PbCdI3 [P-3m1], (0001) surface; r2SCAN+rVV10; ionization energy 5.9 eV
(001)-oriented Tl2CaF4 surface [I4/mmm]; r2SCAN+rVV10; ionization energy 5.8 eV